Computed values

optB88-vdW//rev-vdW-DF2 gives Si2H6* → 2 SiH3* on Cl-precovered Rh(211) (5.6 Cl/nm²) (A = 1.07 nm²) (remark: the same calculation in rev-vdW-DF2 missed its lab check on clean surfaces' barriers; an adsorbed state may be short-lived; the path may rise further; only an estimate, as no saddle converged) an E_a of the reverse step, with the products adsorbed apart as the reference of 3.23 eV.
optB88-vdW on rev-vdW-DF2 geometries gives an ordered monolayer of the phosphonic acid C10H6F17O3P (R-PO(OH)2 → RPO3* + H2, R = 1H,1H,2H,2H-perfluorodecyl) on bare NiAl(110) (2.89 molecules per nm², 1 per cell) (remark: not checked against measurements; noisy by about 0.05 eV) a work function of the bare surface of 4.90 eV.
PBEsol ΔSCF on r2SCAN+rVV10 geometries gives a surface Hf atom (bonded to 3 O and 3 F, and to P of the adsorbate; 2.7 Å below the adsorbate-free surface's top heavy atom) beside intact adsorbed PH3 on non-crystalline HfO2 carrying 6.7 fluorine atoms per nm² of surface (θ = 0.84 nm⁻²) (remark: its lab check passed, but had no case like this; one small patch, and a learned potential made the glass; the surface is metastable, as it has a lower form; a bond of the surface opens; less sure for a transition metal in a compound) a binding energy offset of the hafnium 4f7/2 photoemission peak from the substrate's own peak of 0.56 eV.
ωB97X-D3(BJ) gives the gas-phase allyl/hydride exchange Ni(C3H5)Cp + SiH(CH3)3 → Ni(H)Cp + Si(CH2CHCH2)(CH3)3 a d(Ni-C) for the reacting bond of reactant 1 of 1.94 Å, a Mayer's bond order for the reacting nickel-carbon bond in the first-listed reactant of 1.96, a q(Ni) (Hirshfeld, reactant 1) of 0.10 e, a second reactant's reacting Si–H bond length of 1.49 Å, a MBO(Si–H) for the reacting bond in the second reactant of 0.94 and a Si Hirshfeld charge (reactant 2) of 0.36 e.
PBEsol gives the band of the rock of NH2 bonded to Si (2 modes per cell) at the reacting site after the step N-H* + Si(nPr)(OMe)3 → N-Si(nPr)(OMe)2* + MeOH on β-Si3N4(0001) with 6.0 NH2/nm² and 6.0 NH/nm² (simulation cell of 1.5 nm²) (remark: not checked against measurements; the product may have lower forms; rough, from few k-points) a sum of the two in-plane components of the infrared intensity per cell of 230 km/mol.
HSE06-D3(BJ)//r2SCAN+rVV10 predicts that the reaction NH3(g) → NH2* + H* (dissociative adsorption) at two top atoms that face each other across a trough (bare Si and bare Si) on Si(110) with H termination away from the reaction site (surface supercell of 1.25 nm²) (remark: not checked against measurements) has a precursor-state adsorption energy before reaction (negative = bound) of -1.69 eV and a product energy referenced to the separated reactants of -2.46 eV.
PBEsol on HSE06 geometries gives the Ti(Al)-S(N) associate in AlN (aluminum nitride) (charge state +1, total spin 1/2, point group approx. Cs) a net unpaired spin on all aluminum atoms combined of 0.11 electrons, a net unpaired spin on all nitrogen atoms combined of 0.11 electrons, a net unpaired spin on all sulfur atoms combined of 0.04 electrons and a net unpaired spin on all titanium atoms combined of 0.74 electrons.
harmonic transition-state theory on RPBE//rev-vdW-DF2 predicts that the dissociation of adsorbed N2H4 into 2 adsorbed NH2 on Ru(10-15) at an acac precoverage of 1.8 nm⁻² (1.69 nm² cell, acac: acetylacetonate) (remark: any barrier to entering the layer is left out) has a log10 of the reactive sticking coefficient at 300 °C, neglecting site blocking by the layer of 0.0.
optB88-vdW on rev-vdW-DF2 geometries gives an ordered monolayer of C6H6O (R-OH → RO* + H*, R = phenyl, H* on a surface anion) on pristine GaN(10-10) (remark: not checked against measurements; a small difference, which magnifies errors) an incremental reaction energy per added molecule (2.43 → 3.04 nm⁻², negative if exothermic) of -3.6 eV and an incremental reaction energy per added molecule (3.04 → 4.06 nm⁻², negative if exothermic) of -2.1 eV.
r2SCAN-D4/SMD//B3LYP-D4 gives Ge-Si bond oxidation by H2O2 + HCl in water (SiGe, cluster model GeH(OH)2-SiH3) (3 additional explicit water molecules, 1 M preassociated etchant, stepwise oxidation) (remark: this method missed its lab check; no saddle was found, so a constrained structure stands in for it) a Gibbs free energy of TS2 (Ge–Si bond cleavage) relative to the separated reactants at 25 °C of 63.6 kJ mol⁻¹.
PBEsol + non-self-consistent spin-orbit coupling on rescaled r2SCAN geometries predicts that a free-standing 1.82 nm thick (111) film of OsAl [Pm-3m] (21 atomic layers, both faces Al-terminated, 300 K, current along [10-1]) (remark: not checked against measurements) has a ballistic Landauer conductance per unit width at μ − E_F = -0.2 eV of 19.5 G₀/nm, a ballistic Landauer conductance per unit width at μ − E_F = -0.1 eV of 18.2 G₀/nm, a ballistic Landauer conductance per unit width at μ − E_F = +0.1 eV of 16.4 G₀/nm and a ballistic Landauer conductance per unit width at μ − E_F = +0.2 eV of 16.3 G₀/nm.
HSE06 gives the Al(Si)-Al(Si) associate in 4H-silicon carbide [P63mc, No. 186] (global-minimum configuration found for each charge state) (remark: not checked against measurements) a change in charged-state formation energy at E_F = VBM, q = -1, hydrostatic ΔV/V = -1.5% of 161 meV, a change in charged-state formation energy at E_F = VBM, q = -1, hydrostatic ΔV/V = +1.5% of -159 meV, a strain-induced shift in formation energy under -2% in-plane biaxial strain on (001), q = -1, E_F = E_VBM of 208 meV, a strain-induced shift in formation energy under +2% in-plane biaxial strain on (001), q = -1, E_F = E_VBM of -410 meV, a strain-induced shift in formation energy for the lowest-energy defect orientation, uniaxial stress along [100], -1% strain, q = -1, E_F = E_VBM of -81 meV and a strain-induced shift in formation energy for the lowest-energy defect orientation, uniaxial stress along [100], +1% strain, q = -1, E_F = E_VBM of -135 meV.